Computed values

r²SCAN run on Ag2CdGeSe2Te2 (C2) finished: unit cell dimension a = 13.75 Å, cell length b = 6.138 Å, cell length c = 6.110 Å
r2SCAN+SOC run on intermetallic Pt6Zn8Al (R-3), neutral H in an interstitial position (H_i), 30-atom host supercell, chemical potentials taken from the elemental phases (remark: doubtful: it includes the strain energy of another functional's geometry) finished: formation energy = 0.21 eV
r²SCAN run on hafnium nickel aluminum antimonide Hf2Ni2AlSb (I-42d) finished: electron effective mass = 0.57 m_e
optB88-vdW run on intermetallic Mg2RhGa (P63/mmc), Si-for-Ga substitution (Si_Ga), site fraction 1/8 (remark: doubtful: it includes the strain energy of another functional's geometry) finished: substitutional energy = -0.09 eV
r²SCAN run on intermetallic Pt3Cu2In (C2/m), Pd-for-Pt substitution (Pd_Pt) (next to 6 Cu, 2 In and 4 Pt), site fraction 1/18 finished: unit cell dimension a = 4.076 Å, cell length b = 12.18 Å, cell length c = 7.113 Å, ⟨d⟩ from the doped site to its 12 NNs = 2.746 Å, ΔV/V (per-atom volumes) = -0.078 %
PET-OMat-S (machine-learned potential) run on MoVS2Se2 (P-6m2), neutral V vacancy, 24-atom cell, from the pure elements (remark: doubtful: it includes the strain energy of another functional's geometry) finished: formation energy = 4.70 eV
HSE run on intermetallic Pd3Ag (111) (Pm-3m), t_film = 6.8 Å (remark: doubtful: it includes the strain energy of another functional's geometry) finished: surface energy γ = 1.17 J/m²
MACE-MPA-0 (machine-learned potential) run on D022 VPt3 (100), t_film = 5.8 Å finished: surface energy γ = 2.13 J/m²